DFT results

hexagonal Ni5 Pt1 (P6̄m2, No. 187), biaxial ε_∥ = +1.5%, (0001) plane | MEAM (force field) (remark: without LO-TO splitting) | highest optical phonon frequency at Γ: 293 1/cm
orthorhombic ordered Cs₀.₅Rb₀.₅Na₂CuS₂ (Cmmm, No. 65) | r2SCAN meta-GGA | hole conductivity effective mass (directional harmonic mean): 1.707 m_0 | highest Γ-point phonon frequency of the simulation cell: 426.6 1/cm
As2Te5 (Fdd2) | r2SCAN0 | calculated smallest valence-to-conduction band gap at the same k-point: 2.102 eV
rhombohedral ordered In₀.₄Ga₀.₄Al₀.₂P (R3m, No. 160) | DFT (PBEsol) (remark: doubtful) | mean high-frequency relative permittivity: 10.51 | lattice thermal conductivity (κ_xx + κ_yy + κ_zz)/3 at 300 K: 29.04 W/m-K | 300 K lattice thermal conductivity (LTC) transverse to the c axis: 33.21 W/m-K | lattice contribution to the c-axis thermal conductivity at 300 K: 20.70 W/m-K | direction-averaged lattice contribution to the thermal conductivity at 300 K with every element isotopically pure: 29.49 W/m-K | static refractive index n(0) averaged over directions: 3.241
monoclinic La4 O9 Sc2 (Cm, No. 8) | r2SCAN meta-GGA (remark: doubtful: the cell and its end members may not have kept one structure) | mixing energy relative to Sc₂O₃ and La₂O₃ in the C2/m structure: 66.63 meV atom⁻¹
orthorhombic Ag1 Cu2 Ir1 (Pmmm, No. 47) | optB88-vdW | near-Fermi-level density of states (DOS, window half-width ≈ 0.2 eV): 0.936 states/eV per atom | average band velocity magnitude at E_F: 3.360 10⁵ m/s
Hf2GaBi3 (P-4m2) | DFT (PBEsol) | formation energy from the elements: -0.23 eV per atom
tetragonal As6 Hf4 Pb1 Sn1 (I4̄2m, No. 121) | rev-vdW-DF2 | formation energy from the elements: -0.50 eV per atom
orthorhombic B4 Sc1 Ti1 (Immm, No. 71) | SevenNet-l3i5 (machine-learned potential) (remark: without LO-TO splitting) | highest optical phonon frequency at Γ: 749 1/cm
ZrAgGa (F-43m) | HSE06 hybrid DFT | calculated smallest valence-to-conduction band gap at the same k-point: 0.268 eV
SrVO2 (C2/m) | DFT (PBEsol) | modulus of rigidity (Hill average): 88.88 GPa | modulus of elasticity (Hill average): 220.5 GPa | largest atomic spin magnetic moment: 2.023 μ_B | Hill-averaged Poisson ratio: 0.240 | polycrystalline longitudinal sound velocity: 6.698 km s⁻¹ | transverse acoustic velocity v_T in polycrystalline form: 3.916 km s⁻¹
orthorhombic Al1 Mo1 (Cmmm, No. 65) | r2SCAN meta-GGA | formation energy from the elements: -0.17 eV per atom
monoclinic Ag1 Cu1 In1 (Cc, No. 9) | WC | volume per atom: 17.0 Å3/atom
tetragonal Al3 Co2 Ru1 (P4/mmm, No. 123) | WC | near-Fermi-level density of states (DOS, window half-width ≈ 0.2 eV): 0.447 states/eV per atom
tetragonal Mg2 Zn1 Zr2 (I4/mmm, No. 139) | MACE-MPA-0 (machine-learned potential) | volume per atom: 20.6 Å3/atom
tetragonal Al1 Ta8 (I4/mmm, No. 139), biaxial ε_∥ = -1%, (001) plane | EAM (force field) | energy relative to the unstrained structure: 2.233 meV atom⁻¹ | average in-plane stress (tensile positive): -1.966 GPa